| formula | space group | system | method | remark | result |
|---|---|---|---|---|---|
| titanium | #194 | freestanding 1.39-nm-thick (0001)-oriented thin film, number of atomic layers N = 6 | PBEsol on rescaled r2SCAN geometries | not checked against measurements | excess energy over the bulk crystal (0 K) 0.330 eV/atom; excess energy per nominal surface area (0 K) 2.17 J/m² |
| monoclinic ZrO2 | P21/c | Ga on Zr's site next to N on O's site, charge +3, spin 1/2, on the O site with 3 Zr at a mean 2.09 Å, about C1 symmetry, nucleus: Zr with 7 O at 2.07 to 2.31 Å, 3.26 Å from the atom with the most spin | DD-PBE0 on HSE06 geometries | the isotropic part is numerically unsure by about 3 MHz; the isotropic part lacks core polarization | isotropic ⁹¹Zr hyperfine coupling a -17.4 MHz |
| Si dangling bond (backed by three O) with added O near the interface of SiO2 on Si0.75Ge0.25(110) strained to Si | - | at a depth of 4.3 Å in amorphous SiO2 from interface 2 | DFT-HSE06 | one site in one model; the site was built around H, so may be tight; a lower structure may be missing; not checked against measurements | passivation reaction energy (negative if exothermic) exchanging atoms with O2 molecules (Fermi level at mid-gap of Si0.75Ge0.25) -2.84 eV; passivation reaction energy (negative if exothermic) from H2O, releasing H2 (Fermi level at mid-gap of Si0.75Ge0.25) -0.23 eV |
| amorphous oxide with a metal composition of In:Ga:Zn = 2:1:3 | - | In atom (neighbours O at 2.07, 2.07, 2.12, 2.13 and 2.19 Å; nearest metal Zn at 2.92 Å; 2.51 Å from the defect) at interstitial H (charge +1; as a hydroxyl; nearest metals Ga at 2.5 Å, In at 2.5 Å, Ga at 2.8 Å, Zn at 2.9 Å and In at 2.9 Å) | HSE06 on r2SCAN geometries | such values missed their lab check, which had only other elements; a learned potential made the glass | quadrupole coupling C_Q of ¹¹⁵In 282 MHz; field-gradient asymmetry η 0.18 |
| wurtzite AlN | P63mc | C on N's site next to Ca on Al's site, charge +1, spin 1/2, about Cs symmetry, nucleus: Al with 4 N at 1.85 to 1.91 Å, 1.91 Å from the atom with the most spin, mean of 2 alike | DD-PBE0 on HSE06 geometries | this charge is never the stable one | net spin on the atom (in its Voronoi cell) -0.005 electrons |
| perovskite SrZrO3 with Sr partly replaced by 1 La and 1 K in 8 formula units | - | lowest-energy configuration found, zero stress, space group Pm | r2SCAN+rVV10 | not checked against measurements | computed band gap 4.31 eV |
| vanadium aluminium carbide | #194 | gold diffusion by exchange with a vacancy, substitutional on the Al site, paired with V_Al | optB86b-vdW on r2SCAN geometries | the same calculation in r2SCAN missed its lab check; diffusion in real samples may be far faster | activation energy of diffusion with equilibrium vacancies (against bulk Al) 3.58 eV |
| amorphous indium-gallium oxide (2:1 In:Ga) | - | O atom (bonded to 4 In; to 3 In without the defect; 2.53 Å from the defect) at an O vacancy (charge +2; the missing O was bonded to 2 In and 1 Ga; nearest metals Ga at 1.9 Å, In at 2.5 Å, In at 2.8 Å, In at 3.2 Å and In at 3.6 Å) | LAK on r2SCAN geometries | such values missed their lab check; a learned potential made the glass; includes a lasting rearrangement of the glass; the sign means little, as η is near 1 | quadrupole coupling C_Q of ¹⁷O 2.34 MHz |
| Ru diffusion along the fcc Rh Σ3[1-10](112) STGB | - | - | RPBE | the same calculation in r2SCAN missed its lab check | activation energy including any defect formation (along [1-10]) 2.54 eV; activation energy including any defect formation (along [11-1]) 2.52 eV |
| tritantalum pentanitride | #63 | palladium substitutional on tantalum (Pd_Ta), Wyckoff 4c, CN = 6 (N), d_avg = 2.08 Å | G0W0 from r2SCAN + r2SCAN relaxation energies | a lower state may be missing; less sure for a partly filled d or f shell; a charge may not be stable; an unsure finite-size correction; not converged with the cell's size; not checked against measurements | transition level above valence band (-3/-5) 2.18 eV |
| molybdenum monophosphide | #187 | osmium diffusion by exchange with a vacancy, substitutional on the Mo site, paired with V_Mo | optB86b-vdW on r2SCAN geometries | not checked against measurements; a structure wasn't relaxed in its final electronic state | solute-vacancy binding energy (positive if they attract) 0.22 eV |
| formation of ScBr2 and CH3Br from ScBr3 and CH3 via gas-phase abstraction | - | - | ωB97M-V//ωB97X-D3(BJ) | this method missed its lab check on transition metals' reaction enthalpies | reaction enthalpy at 298 K 113.4 kJ/mol; Gibbs energy of reaction at 100 °C and 1 bar 113.0 kJ/mol; Gibbs energy of reaction at 200 °C and 1 bar 113.0 kJ/mol; Gibbs energy of reaction at 300 °C and 1 bar 113.2 kJ/mol; Gibbs energy of reaction at 400 °C and 1 bar 113.5 kJ/mol |
| formation of RuH2(SiH2Cl)Cl(PF3)3 from RuH2(PF3)3 and SiH2Cl2 by gas-phase oxidative addition | - | - | r2SCAN-D4//ωB97X-D3(BJ) | the same calculation in ωB97M-V missed its lab check on transition metals' reaction enthalpies; an atom bridges the metal and another atom in the product | reaction enthalpy at 298 K -73.6 kJ/mol |
| HfO2 (polar orthorhombic Pca2₁) doped with Sc on 12.5% of the cation sublattice and charge-balanced by vacancies on 3.12% of O sites | - | (111) thin film, in-plane biaxial strain -2%, one Hf28Sc4O62 quasirandom supercell, homogeneous ferroelectric switching with the path passing through the tetragonal polymorph | DFT (LDA) | the same calculation in r2SCAN+rVV10 missed its lab check; includes an atom's hop to another site; the tetragonal structure is distorted; real films switch at far lower fields | intrinsic coercive field from the path's steepest slope (forward) 23.4 MV/cm; intrinsic coercive field from the path's steepest slope (backward) 22.4 MV/cm |
| reaction CHCHCHCHCH* + O* → CHCHCHCHC* + OH* on the Pt(111) surface | - | - | harmonic transition-state theory on rev-vdW-DF2 | this method missed its lab check on barriers | log10 of the forward rate constant in s⁻¹ (200 °C, per site at unit coverages) 0.8; log10 of the forward rate constant in s⁻¹ (300 °C, per site at unit coverages) 3.0; log10 of the forward rate constant in s⁻¹ (400 °C, per site at unit coverages) 4.5; log10 of the backward rate constant in s⁻¹ (300 °C, per site at unit coverages) 1.9 |
| amorphous gallium-zinc oxide (1:5 Ga:Zn) | - | Zn atom (with a share of the trapped electrons; neighbours O at 1.96 and 2.00 Å; H at 2.09 Å; nearest metal Zn at 2.46 Å; 1.55 Å from the defect) at an O vacancy holding one H (charge -1; as H on metal; the missing O was bonded to 4 Zn; nearest metals Zn at 1.6 Å, Zn at 1.8 Å, Zn at 2.1 Å, Zn at 2.3 Å and Zn at 3.1 Å) | HSE06 ΔSCF on r2SCAN geometries | not checked against measurements; a learned potential made the glass; it may ionize in a larger cell; metals trap two of the electrons, and in HSE06 such forms are almost never as stable as charge +1; without the cell's charged background, about 0.2 eV higher per unit of positive charge | core-level Zn 2p binding-energy shift (relative to its element's mean in the defect-free film) 0.00 eV |